First-principles data

1. GaN:S (P6₃mc) with [S] = 6.1×10²⁰ cm⁻³ (1.39% of N sites), periodic array of neutral dopants, at the undoped r2SCAN lattice, no spin-orbit coupling: TASK on r2SCAN geometries (remark: not checked against measurements) number of conduction-band electrons per donor 1
2. InAs (space group F-43m) doped with 6.6×10²⁰ cm⁻³ Se occupying 3.7% of the As sublattice, periodic array of neutral dopants, at the undoped r2SCAN+rVV10 lattice, no spin-orbit coupling: TASK on r2SCAN geometries (remark: not checked against measurements) number of conduction-band electrons per donor 1
3. GaAs (F-43m) with Ge on 3.12% of the Ga sites (6.9×10²⁰ cm⁻³), periodic array of neutral dopants, at the undoped r2SCAN lattice, no spin-orbit coupling: HSE06 on r2SCAN geometries (remark: not checked against measurements; one dopant per cell can't show mixed charge states) number of conduction-band electrons per donor 1
4. InAs (F-43m) with Ge on 6.25% of the In sites (1.1×10²¹ cm⁻³), periodic array of neutral dopants, at the undoped r2SCAN+rVV10 lattice, no spin-orbit coupling: r2SCAN (remark: not checked against measurements) number of conduction-band electrons per donor 1
5. InP (F-43m) with S on 6.25% of the P sites (1.2×10²¹ cm⁻³), periodic array of neutral dopants, at the undoped r2SCAN+rVV10 lattice, no spin-orbit coupling: r2SCAN (remark: not checked against measurements) number of conduction-band electrons per donor 1
6. zinc-blende SiC (3C, F-43m) containing 7.6×10²⁰ Te atoms/cm³ in place of 1.56% of the Si atoms, periodic array of neutral dopants, at the undoped r2SCAN lattice, no spin-orbit coupling: HSE06 on r2SCAN geometries (remark: not checked against measurements) number of conduction-band electrons per donor 2, calculated E$_{C}$ − E$_{V}$ of the undoped host 2.223 eV
7. GaAs (space group F-43m) doped with 6.9×10²⁰ cm⁻³ Te occupying 3.12% of the As sublattice, periodic array of neutral dopants, at the undoped r2SCAN lattice, no spin-orbit coupling: TASK on r2SCAN geometries (remark: not checked against measurements) number of conduction-band electrons per donor 1
8. SnO$_{2}$ (P42/mnm) at a substitutional Sb doping level of 8.6×10²⁰/cm³ (3.12% of Sn positions), periodic array of neutral dopants, at the undoped r2SCAN lattice, no spin-orbit coupling: r2SCAN (remark: not checked against measurements) number of conduction-band electrons per donor 1
9. F-43m phase of GaAs with Si-for-Ga substitution at 6.25% of the Ga positions (doping level 1.4×10²¹ cm⁻³), periodic array of neutral dopants, at the undoped r2SCAN lattice, no spin-orbit coupling: HSE06 on r2SCAN geometries (remark: not checked against measurements) number of conduction-band electrons per donor 1, calculated E$_{C}$ − E$_{V}$ of the undoped host 1.300 eV
10. R3m InGaZnO$_{4}$ with 25% of the In atoms replaced by Sn (3.1×10²¹ cm⁻³), crystal with Ga and Zn in separate layers, periodic array of neutral dopants, at the undoped r2SCAN lattice, no spin-orbit coupling: r2SCAN (remark: not checked against measurements) number of conduction-band electrons per donor 1
11. hexagonal GaN (P63mc) with Te substituting for 2.78% of the N atoms (1.2×10²¹ cm⁻³), periodic array of neutral dopants, at the undoped r2SCAN lattice, no spin-orbit coupling: LAK on r2SCAN geometries (remark: not checked against measurements) number of conduction-band electrons per donor 1
12. 4H-SiC:P (P63mc, 1.56% of C sites, [P] = 7.6×10²⁰ cm⁻³), periodic array of neutral dopants, site beside 4 Si (hexagonal), at the undoped r2SCAN lattice, site symmetry 3m, no spin-orbit coupling: r2SCAN (remark: not checked against measurements; another form is close in energy, and other methods may prefer it) number of conduction-band electrons per donor 1
13. InAs (space group F-43m) doped with 6.6×10²⁰ cm⁻³ Sn occupying 3.7% of the In sublattice, periodic array of neutral dopants, at the undoped r2SCAN+rVV10 lattice, no spin-orbit coupling: r2SCAN (remark: not checked against measurements) number of conduction-band electrons per donor 1
14. In2O3 (Ia-3) with Zr on 6.25% of the In sites (1.9×10²¹ cm⁻³), periodic array of neutral dopants, site beside 6 O, at the undoped r2SCAN lattice, site symmetry 2, no spin-orbit coupling: TASK on r2SCAN geometries (remark: not checked against measurements; another form is close in energy, and other methods may prefer it) number of conduction-band electrons per donor 1
15. R3m InGaZnO$_{4}$ with 25% of the Ga atoms replaced by Hf (3.1×10²¹ cm⁻³), crystal with Ga and Zn in separate layers, periodic array of neutral dopants, at the undoped r2SCAN lattice, no spin-orbit coupling: HSE06 on r2SCAN geometries (remark: not checked against measurements) number of conduction-band electrons per donor 1, calculated E$_{C}$ − E$_{V}$ of the undoped host 2.996 eV
16. β-Ga$_{2}$O$_{3}$ (space group C2/m) doped with 9.5×10²⁰ cm⁻³ Sn substituting for 2.5% of the Ga, periodic array of neutral dopants, site beside 6 O, at the undoped r2SCAN lattice, no spin-orbit coupling: HSE06 on r2SCAN geometries (remark: not checked against measurements) number of conduction-band electrons per donor 1, calculated E$_{C}$ − E$_{V}$ of the undoped host 4.151 eV
17. β-Ga$_{2}$O$_{3}$ (C2/m) with 8.33% W occupancy of the Ga sublattice (N_W = 3.2×10²¹ cm⁻³), periodic array of neutral dopants, site beside 6 O, at the undoped r2SCAN lattice, site symmetry m, no spin-orbit coupling: r2SCAN (remark: not checked against measurements; one dopant per cell can't show mixed charge states; dopant states pin the Fermi level, so the carrier count is an estimate) number of conduction-band electrons per donor 0.05
18. R3m InGaZnO$_{4}$ with 11.1% of the Ga atoms replaced by Sn (1.4×10²¹ cm⁻³), crystal with Ga and Zn in separate layers, periodic array of neutral dopants, at the undoped r2SCAN lattice, no spin-orbit coupling: HSE06 on r2SCAN geometries (remark: not checked against measurements) number of conduction-band electrons per donor 1, calculated E$_{C}$ − E$_{V}$ of the undoped host 2.995 eV
19. ZnO:Zr (P6₃mc) with [Zr] = 8.8×10²⁰ cm⁻³ (2.08% of Zn sites), periodic array of neutral dopants, at the undoped r2SCAN lattice, no spin-orbit coupling: HSE06 on r2SCAN geometries (remark: not checked against measurements) number of conduction-band electrons per donor 2, calculated E$_{C}$ − E$_{V}$ of the undoped host 2.513 eV
20. As-substituted Si (Fd-3m, dopant site fraction 3.12%, dopant density 1.5×10²¹ cm⁻³), periodic array of neutral dopants, at the undoped r2SCAN lattice, no spin-orbit coupling: LAK on r2SCAN geometries (remark: not checked against measurements) number of conduction-band electrons per donor 1
21. hexagonal ZnO (P63mc) with Mo substituting for 6.25% of the Zn atoms (2.6×10²¹ cm⁻³), periodic array of neutral dopants, at the undoped r2SCAN lattice, no spin-orbit coupling: LAK on r2SCAN geometries (remark: not checked against measurements; one dopant per cell can't show mixed charge states) number of conduction-band electrons per donor 1
22. zinc-blende SiC (3C, F-43m) containing 7.6×10²⁰ As atoms/cm³ in place of 1.56% of the C atoms, periodic array of neutral dopants, at the undoped r2SCAN lattice, no spin-orbit coupling: r2SCAN (remark: not checked against measurements) number of conduction-band electrons per donor 1
23. As-doped 3C-SiC (F-43m) with 3.12% of the C sites substituted (1.5×10²¹ cm⁻³), periodic array of neutral dopants, at the undoped r2SCAN lattice, no spin-orbit coupling: LAK on r2SCAN geometries (remark: not checked against measurements) number of conduction-band electrons per donor 1
24. β-Ga$_{2}$O$_{3}$ (C2/m) with 2.78% F occupancy of the O sublattice (N_F = 1.6×10²¹ cm⁻³), periodic array of neutral dopants, site beside 3 Ga (1 of them tetrahedral), at the undoped r2SCAN lattice, site symmetry m, no spin-orbit coupling: TASK on r2SCAN geometries (remark: not checked against measurements; another form is close in energy, and other methods may prefer it) number of conduction-band electrons per donor 1
25. Ia-3 phase of In$_{2}$O$_{3}$ in which titanium substitutes for 6.25% of the indium atoms (1.9×10²¹ dopants per cm³), periodic array of neutral dopants, site beside 6 O, at the undoped r2SCAN lattice, site symmetry 2, no spin-orbit coupling: r2SCAN (remark: not checked against measurements; another form is close in energy, and other methods may prefer it; one dopant per cell can't show mixed charge states) number of conduction-band electrons per donor 1
26. hexagonal ZnO (P63mc) with B substituting for 2.78% of the Zn atoms (1.2×10²¹ cm⁻³), periodic array of neutral dopants, at the undoped r2SCAN lattice, no spin-orbit coupling: LAK on r2SCAN geometries (remark: not checked against measurements) number of conduction-band electrons per donor 1
27. SnO2 (P42/mnm) with Mo on 6.25% of the Sn sites (1.7×10²¹ cm⁻³), periodic array of neutral dopants, at the undoped r2SCAN lattice, no spin-orbit coupling: r2SCAN (remark: not checked against measurements; one dopant per cell can't show mixed charge states; dopant states pin the Fermi level, so the carrier count is an estimate) number of conduction-band electrons per donor 0.03
28. hexagonal GaN (P63mc) with Si substituting for 2.78% of the Ga atoms (1.2×10²¹ cm⁻³), periodic array of neutral dopants, at the undoped r2SCAN lattice, no spin-orbit coupling: r2SCAN (remark: not checked against measurements) number of conduction-band electrons per donor 1
29. InAs (space group F-43m) doped with 2.8×10²⁰ cm⁻³ Ge occupying 1.56% of the In sublattice, periodic array of neutral dopants, at the undoped r2SCAN+rVV10 lattice, no spin-orbit coupling: r2SCAN (remark: not checked against measurements) number of conduction-band electrons per donor 1
30. ZnO (P63mc) with Ga on 6.25% of the Zn sites (2.6×10²¹ cm⁻³), periodic array of neutral dopants, at the undoped r2SCAN lattice, no spin-orbit coupling: r2SCAN (remark: not checked against measurements) number of conduction-band electrons per donor 1
31. ZnO (P63mc) with Hf on 2.78% of the Zn sites (1.2×10²¹ cm⁻³), periodic array of neutral dopants, at the undoped r2SCAN lattice, no spin-orbit coupling: LAK on r2SCAN geometries (remark: not checked against measurements) number of conduction-band electrons per donor 2
32. R3m InGaZnO$_{4}$ with 25% of the Zn atoms replaced by Hf (3.1×10²¹ cm⁻³), crystal with Ga and Zn in separate layers, periodic array of neutral dopants, at the undoped r2SCAN lattice, no spin-orbit coupling: r2SCAN (remark: not checked against measurements) number of conduction-band electrons per donor 2